DFT results

Q: What does harmonic transition-state theory on r²SCAN+rVV10//rev-vdW-DF2 give for scission of CCHCHCHC* into CHCHC* and CHC* on Al-terminated ZrAl3 (110) in the D0₂₃ (ZrAl3-type) structure (remark: the same calculation in rev-vdW-DF2 missed its lab check on barriers)?
A: The log₁₀ of the forward rate constant k_f (s⁻¹) at 200 °C is -0.6, the log₁₀ of the forward rate constant k_f (s⁻¹) at 300 °C is 1.7, the log₁₀ of the forward rate constant k_f (s⁻¹) at 400 °C is 3.3 and the log10 of the reverse rate coefficient in s⁻¹ per surface site at 300 °C, for unit coverages of the reacting species is 4.4.

Q: What does harmonic transition-state theory on optB88-vdW//rev-vdW-DF2 give for the reaction Mo(CH2CHCH2)Cp(CO)2* + H* → MoCp(CO)2* + CH3CHCH2* on Mo(110) precovered with 4.6 H per nm² (1.75 nm² cell) (remark: the same calculation in rev-vdW-DF2 missed its lab check on clean surfaces' barriers; a bond is so stretched that an adsorbate may be little more than its pieces; an adsorbed state may be short-lived; a lower path, on which other bonds change too, may exist; the barrier may be too low, as DFT didn't follow the whole path; DFT didn't follow the whole path; may be too fast, as any rise to the separated fragments isn't counted)?
A: The common logarithm of the rate constant of the forward reaction in s⁻¹ per site, at 200 °C and unit coverages is 1.6, the common logarithm of the rate constant of the forward reaction in s⁻¹ per site, at 300 °C and unit coverages is 3.6 and the common logarithm of the rate constant of the forward reaction in s⁻¹ per site, at 400 °C and unit coverages is 5.0.

Q: What does harmonic transition-state theory on rev-vdW-DF2 give for the reaction Ru(C2H5)Cp(CO)2* → Ru(C2H5)(CO)2* + (Cp)* on Ru(0001) precovered with 7.5 CO per nm² (1.59 nm² cell) (remark: this method missed its lab check on clean surfaces' barriers; DFT didn't follow the whole path; may be too fast, as any rise to the separated fragments isn't counted)?
A: The log₁₀ of the forward rate constant k_f (s⁻¹) at 200 °C is -3.6, the log₁₀ of the forward rate constant k_f (s⁻¹) at 300 °C is -0.6, the log₁₀ of the forward rate constant k_f (s⁻¹) at 400 °C is 1.5 and the log10(reaction probability per collision from the gas) at 300 °C, site blocking by the layer ignored is 0.0.

Q: What does harmonic transition-state theory on r²SCAN+rVV10//rev-vdW-DF2 give for CHCCCHCCO* dissociation into CHCCCHC* and CO* on Ir(100) (remark: the same calculation in rev-vdW-DF2 missed its lab check on barriers)?
A: The log₁₀ of the forward rate constant k_f (s⁻¹) at 200 °C is 8.0, the log₁₀ of the forward rate constant k_f (s⁻¹) at 300 °C is 9.0, the log₁₀ of the forward rate constant k_f (s⁻¹) at 400 °C is 9.7 and the log10 of the reverse rate coefficient in s⁻¹ per surface site at 300 °C, for unit coverages of the reacting species is 3.6.

Q: What does harmonic transition-state theory on optB88-vdW//rev-vdW-DF2 give for the loss of one H atom from adsorbed AlHCl2 to the Al/Ru-terminated RuAl(110) surface, leaving AlCl2* and H* (remark: the same calculation in rev-vdW-DF2 missed its lab check on barriers)?
A: The log₁₀ of the forward rate constant k_f (s⁻¹) at 200 °C is 12.3, the log₁₀ of the forward rate constant k_f (s⁻¹) at 300 °C is 12.5, the log₁₀ of the forward rate constant k_f (s⁻¹) at 400 °C is 12.7 and the log10 of the reaction probability per incident gas molecule at 300 °C is 0.0.

Task: estimate the harmonic transition-state theory on r²SCAN+rVV10//rev-vdW-DF2 result for SiH3Cl* → SiH2Cl* + H* on F-precovered, Si-terminated Mo3Si(110) (17.7 F/nm²) (1.35 nm² cell) (remark: the same calculation in rev-vdW-DF2 missed its lab check on clean surfaces' barriers; the surface itself rearranges; the layer rearranges into a higher form than its reference, and a lower one may exist).
Answer: log₁₀ of the forward rate constant k_f (s⁻¹) at 200 °C -24.0, log₁₀ of the forward rate constant k_f (s⁻¹) at 300 °C -17.9, log₁₀ of the forward rate constant k_f (s⁻¹) at 400 °C -13.6, log10 of the reverse rate coefficient in s⁻¹ per surface site at 300 °C, for unit coverages of the reacting species -0.4 and log10(reaction probability per collision from the gas) at 300 °C, site blocking by the layer ignored -30.7

Task: estimate the harmonic transition-state theory on r²SCAN+rVV10//rev-vdW-DF2 result for the dissociation of adsorbed SiH3N(CH3)2 into adsorbed SiH2N(CH3)2 and H on the Si-terminated C54-TiSi2(111) surface precovered with 4.4 CH3CH(CH3)O/nm² (1.36 nm² cell) (remark: the same calculation in rev-vdW-DF2 missed its lab check on clean surfaces' barriers; the surface itself rearranges; the layer rearranges into a lower form than its reference; an adsorbed state may be short-lived; it may split as it lands; the layer has a lower arrangement that the search missed; counts from the reactant's rearranged layer; the top may be too high, as its layer is in a higher form than the reactant's; the search may have missed a lower arrangement of the layer; may be too fast, as any rise to the separated fragments isn't counted).
Answer: log₁₀ of the forward rate constant k_f (s⁻¹) at 200 °C -6.4, log₁₀ of the forward rate constant k_f (s⁻¹) at 300 °C -3.4 and log₁₀ of the forward rate constant k_f (s⁻¹) at 400 °C -1.3

Task: estimate the harmonic transition-state theory on optB88-vdW//rev-vdW-DF2 result for the reaction Rh(acac)(cod)* → Rh(acac)* + cod* on Rh(211) precovered with 1.1 acac per nm² (1.78 nm² cell, acac: acetylacetonate, cod: 1,5-cyclooctadiene) (remark: the same calculation in rev-vdW-DF2 missed its lab check on clean surfaces' barriers; the barrier may be far too high, as the path may not begin at the reactant's lowest pose; close to its periodic image, so may depend on the cell's size; DFT didn't follow the whole path; may be too fast, as any rise to the separated fragments isn't counted).
Answer: log₁₀ of the forward rate constant k_f (s⁻¹) at 200 °C 2.5, log₁₀ of the forward rate constant k_f (s⁻¹) at 300 °C 4.4, log₁₀ of the forward rate constant k_f (s⁻¹) at 400 °C 5.8 and log10(reaction probability per collision from the gas) at 300 °C, site blocking by the layer ignored 0.0

Q: What does harmonic transition-state theory on RPBE//rev-vdW-DF2 give for Hf(NH3)F2(a) → HfF2(a) + NH3(a), HfN(100), Hf/N termination?
A: The log₁₀ of the forward rate constant k_f (s⁻¹) at 200 °C is 2.9, the log₁₀ of the forward rate constant k_f (s⁻¹) at 300 °C is 4.6, the log₁₀ of the forward rate constant k_f (s⁻¹) at 400 °C is 5.8 and the log10 of the reverse rate coefficient in s⁻¹ per surface site at 300 °C, for unit coverages of the reacting species is 7.2.

Task: estimate the harmonic transition-state theory on optB88-vdW//rev-vdW-DF2 result for CF3CHCHC(CF3)O* → CF3CCHC(CF3)O* + H* on θ-CuAl2(101) (Al/Cu-terminated) (remark: the same calculation in rev-vdW-DF2 missed its lab check on barriers; the surface itself rearranges).
Answer: log₁₀ of the forward rate constant k_f (s⁻¹) at 200 °C 0.0, log₁₀ of the forward rate constant k_f (s⁻¹) at 300 °C 2.4 and log₁₀ of the forward rate constant k_f (s⁻¹) at 400 °C 4.0

Task: estimate the harmonic transition-state theory on rev-vdW-DF2 result for the reaction SiH2OC(CH3)(CHC(CH3)(O))* → acac* + SiH2* on Pt(111) (acac: acetylacetonate) (remark: this method missed its lab check on barriers).
Answer: log₁₀ of the forward rate constant k_f (s⁻¹) at 200 °C 6.6, log₁₀ of the forward rate constant k_f (s⁻¹) at 300 °C 7.9, log₁₀ of the forward rate constant k_f (s⁻¹) at 400 °C 8.9 and log10 of the reverse rate coefficient in s⁻¹ per surface site at 300 °C, for unit coverages of the reacting species 11.3

Q: What does harmonic transition-state theory on r²SCAN+rVV10//rev-vdW-DF2 give for the reaction Hf(N(CH3)2)2(Cp)* → Hf(N(CH3)2)2* + (Cp)* on Si-terminated HfSi(210) (axes b < c < a) (remark: the same calculation in rev-vdW-DF2 missed its lab check on barriers; DFT didn't follow the whole path)?
A: The log₁₀ of the forward rate constant k_f (s⁻¹) at 200 °C is -1.9, the log₁₀ of the forward rate constant k_f (s⁻¹) at 300 °C is 0.9, the log₁₀ of the forward rate constant k_f (s⁻¹) at 400 °C is 3.0 and the log10 of the reverse rate coefficient in s⁻¹ per surface site at 300 °C, for unit coverages of the reacting species is 7.6.

Task: estimate the harmonic transition-state theory on RPBE//rev-vdW-DF2 result for the reaction SiHCl3* → SiCl3* + H* on Si-terminated PtSi(011) (axes b < a < c) precovered with 3.8 PF3 per nm² (1.58 nm² cell) (remark: the layer has a lower arrangement that the search missed; may be too fast, as any rise to the separated fragments isn't counted; the reactant is unbound in this method, so this means little).
Answer: log₁₀ of the forward rate constant k_f (s⁻¹) at 200 °C 6.2, log₁₀ of the forward rate constant k_f (s⁻¹) at 300 °C 7.2 and log₁₀ of the forward rate constant k_f (s⁻¹) at 400 °C 7.9

Q: What does harmonic transition-state theory on rev-vdW-DF2 give for SiH2I2* → SiH2I* + I* on Ni/Si-terminated NiSi(111) with 1.9 acac per nm² (1.54 nm² cell, acac: acetylacetonate) (remark: this method missed its lab check on clean surfaces' barriers; no saddle was found on the path)?
A: The log₁₀ of the forward rate constant k_f (s⁻¹) at 200 °C is 12.1, the log₁₀ of the forward rate constant k_f (s⁻¹) at 300 °C is 12.4, the log₁₀ of the forward rate constant k_f (s⁻¹) at 400 °C is 12.6 and the log10 of the reverse rate coefficient in s⁻¹ per surface site at 300 °C, for unit coverages of the reacting species is 1.0.

Task: estimate the harmonic transition-state theory on r²SCAN+rVV10//rev-vdW-DF2 result for the reaction SiCl4* → SiCl3* + Cl* on Ni-terminated δ-Ni2Si(100) (axes b < a < c) precovered with 5.7 Cl per nm² (1.05 nm² cell) (remark: the same calculation in rev-vdW-DF2 missed its lab check on clean surfaces' barriers; DFT didn't follow the whole path; may be too fast, as any rise to the separated fragments isn't counted).
Answer: log₁₀ of the forward rate constant k_f (s⁻¹) at 200 °C 3.7, log₁₀ of the forward rate constant k_f (s⁻¹) at 300 °C 5.2 and log₁₀ of the forward rate constant k_f (s⁻¹) at 400 °C 6.2

Task: estimate the harmonic transition-state theory on RPBE//rev-vdW-DF2 result for the reaction tmeda* → CH3N(CH3)CH2CHN(CH3)CH3* + H* on Al-terminated NiAl(100) (tmeda: tetramethylethylenediamine).
Answer: log₁₀ of the forward rate constant k_f (s⁻¹) at 200 °C -0.4, log₁₀ of the forward rate constant k_f (s⁻¹) at 300 °C 2.0, log₁₀ of the forward rate constant k_f (s⁻¹) at 400 °C 3.6, log10 of the reverse rate coefficient in s⁻¹ per surface site at 300 °C, for unit coverages of the reacting species -3.3 and log10 of the reaction probability per incident gas molecule at 300 °C -16.7